DFT results

Pb$_{5}$SeTe$_{4}$(110) slab (I4/mmm, No. 139), 12.8 Å thick layer / PBEsol / surface energy 0.2 J/m^2